[transition-state theory on r²SCAN+rVV10] bare (110) face of tungsten, bis(ethylcyclopentadienyl)ruthenium adsorbed on a full inhibitor layer of trimethoxy(propyl)silane (bound by Si(nPr)(OMe)3 → SiC5H13O2* + CH2O* + ½ H2; 2.0 per nm²), less one molecule per cell,, slab cell with a surface area of 1.48 nm² (remark: not checked against measurements; the reference layer relaxed to a lower form; with estimated vibrations): Ea(molecular desorption, 250 °C) in the Arrhenius rate law = 2.12 eV, log10 of the prefactor of molecular desorption in s⁻¹ at 250 °C = 18.7, 150 °C rate constant for desorption as the intact molecule, as log10(k/s⁻¹) = -6.5, 250 °C rate constant for desorption as the intact molecule, as log10(k/s⁻¹) = -1.7, 350 °C rate constant for desorption as the intact molecule, as log10(k/s⁻¹) = 1.6
[rev-vdW-DF2] Rh(cyclo[CH2CHCHCHCHCH])(MeCp) adsorbed on Rh(111) (remark: this method missed its lab check): formation energy relative to Rh(s), CH4(g) and H2(g) = 9.87 eV
[HSE06 hybrid DFT] monoclinic InGaZnO4 [P2/m], Pt-for-Ga substitution (Pt_Ga), Ga and Zn ordered in rows, charge +2, spin 1/2, about C1 symmetry, nucleus: Pt with 5 O at 1.85 to 2.03 Å, part of the defect and with the most spin (remark: transition-metal guests' couplings missed their lab check; the orbital term is left out, and may be large): axial hyperfine parameter b for platinum-195 (defined by A∥ = a + 2b) = -255 MHz
[transition-state theory on HSE06-D3(BJ)//r²SCAN+rVV10] amorphous MoO3 with 4.1 OH per nm² (a model of molybdenum's native oxide), carrying the product of Mo(CO)6 → Mo(CO)5* + CO, reaction Mo(CO)5* + H2 → Mo(CO)4(H2)* + CO, cell footprint 1.46 nm², gas pressure set to 10 Pa (remark: not checked against measurements; from a constrained structure, not a true saddle; one patch of a glass that a learned potential made; the precursor's own reaction is doubtful; with estimated vibrations): log10 of the surface reaction rate constant relative to the adsorbed state, k in s⁻¹, T = 250 °C = -1.4
[r²SCAN+rVV10] (2×4) mixed-dimer phase of the bare GaP(001) surface, reaction PH3(g) → PH2* + H* (dissociative adsorption; PH2 goes to the Ga atom and H to the P atom) at the two atoms of one dimer (bare Ga and bare P), lateral cell area of 2.36 nm² (remark: this method missed its lab check on barriers): activation barrier from the adsorbed state = 0.95 eV, ETS relative to separated reactants = 0.23 eV, reverse activation barrier Ea(rev) = 1.20 eV
[DFT (PBEsol)] wurtzite ZnO, Sn at an interstitial site (Sn_i), in the lowest-energy configuration along its migration path (remark: a rival form or path lies close; not checked against measurements): relaxation volume in charge state +2 with the Fermi level at the valence band maximum = 28.3 Å3, relaxation volume at charge +2, Fermi level at the bottom of the conduction band = 31.5 Å3
[RPBE//PBE0-D3(BJ)] gas-phase reaction SiFI3 → SiFI + I2 (remark: not checked against measurements): enthalpy of reaction at 298 K = 232.7 kJ/mol
[HSE06-D3//r²SCAN+rVV10] PH3 on amorphous SiO2 carrying OSiMe3 and OH at 2.1 and 2.1 per nm², respectively, non-dissociative adsorption, θ = 0.69 nm⁻² (remark: not checked against measurements; one small patch, and a learned potential made the glass; the surface is metastable, as it has a lower form): E_ads (negative for stable adsorption) = -0.34 eV